Computed values

Calculations on perovskite SrTiO<sub>3</sub>:Y,Al (4 Y_Sr + 4 Al_Ti per 8 f.u.) (space group P1, single quasi-random configuration, relaxed stress-free cell, referred to pseudocubic axes a ≤ b ≤ c) with LDA (remark: not checked against measurements) yield a unit-cell edge length a of 3.743 Å, a b-axis lattice constant of 3.760 Å, a lattice parameter c of 3.769 Å, a V per formula unit of 53.05 Å³, an average bond angle at anions shared by neighboring octahedra of 158.3 degrees and a maximum deviation from 90° of the angles between lattice vectors of 0.6 degrees.
With HSE06 on r2SCAN geometries, we obtain for an O atom (bonded to 1 In and 3 Zn at 1.91 to 2.16 Å) in In-Zn-O in the amorphous phase (In:Zn at. ratio 1:5) (undefected host, quenched structure no. 1) (remark: such values missed their lab check; a learned potential made the glass) a ¹⁷O quadrupolar coupling constant C_Q of 2.63 MHz.
Calculations on an O atom (bonded to 1 In and 2 Ga; 2.89 Å from the defect) at an O vacancy (charge +2; the missing O was bonded to 4 Ga; nearest metals Ga at 2.2 Å, Ga at 2.2 Å, Ga at 2.5 Å, Ga at 2.7 Å and Ga at 3.5 Å) in In-Ga-O in the amorphous phase (In:Ga at. ratio 1:5) with LAK on r2SCAN geometries (remark: such values missed their lab check; a learned potential made the glass) yield a ¹⁷O quadrupolar coupling constant C_Q of 5.37 MHz.
Calculations on the gas-phase dissociative electron attachment e⁻ + MeN=CH2 → H2CN⁻ + CH3 (parent molecule: N-methylmethanimine) with PBE0-D3(BJ)//ωB97X-D3(BJ) (remark: not checked against measurements) yield a thermochemical threshold E<sub>th</sub>(0 K) of 2.61 eV.
With rev-vdW-DF2, we obtain for an ordered monolayer of the silanetriol C8H20O3Si (O-H* + R-Si(OH)3 → O-Si(OH)2R* + H2O, R = octyl) on hydroxylated α-Al2O3(0001), with 15.3 bridging OH per nm² (5.11 molecules per nm², 1 per cell) (remark: this kind of calculation missed its lab check; the silanes aren't cross-linked) a d<sub>SAM</sub> (top uncoated-surface atom to top adsorbate atom, excl. H) of 12.3 Å.
With ωB97M(2)//PBE0-D3(BJ), we obtain for the gas-phase reaction SnH3(NHtBu) → SnH2 + tBuNH2 (remark: not checked against measurements) an enthalpy change of the reaction at 298 K of 72.4 kJ mol⁻¹.
With PBEsol, we obtain for interstitial O at the Σ5 (310)[001] symmetric tilt grain boundary in fluorite CoSi<sub>2</sub> (areal solute density 1/0.89 nm⁻²) (remark: not checked against measurements) a minimum segregation energy over all sites, referenced to an interstitial site in bulk CoSi<sub>2</sub> (negative = attractive) of -1.48 eV.
Calculations on the solution-phase Si-Si bond oxidation of SiH<sub>2</sub>(OH)-SiH<sub>2</sub>F (Si cluster model, oxidizer: H<sub>2</sub>O<sub>2</sub>, solvent: water) (1 M etchant, +3 explicit H2O, multi-step oxidation) with DLPNO-CCSD(T)/CBS//B3LYP-D4 plus ωB97M-V/SMD solvation (remark: this method missed its lab check) yield a ΔG of the reactant complex vs. separated reactants (25 °C) of 22.5 kJ mol⁻¹, a G<sub>rel</sub> (intermediate, scissile bond intact, 25 °C, zero at separated reactants) of 45.5 kJ mol⁻¹, a free energy of the second transition state (formation of the Si-O bond, cleavage of the Si-Si and O-O bonds and 2 hydrogen transfers) with respect to the isolated reactants at 25 °C of 72.0 kJ mol⁻¹ and a ΔG(separated reactants → product complex) at 25 °C of -561.2 kJ mol⁻¹.